monoclinic Cd1 Cu4 Hg1 O8 Si2 (space group Pm, no. 6) | DFT (r2SCAN) | mean Hg–neighbor distance (3 nearest neighbors) 2.391 Å | mean Cd–neighbor distance (3 nearest neighbors) 2.223 Å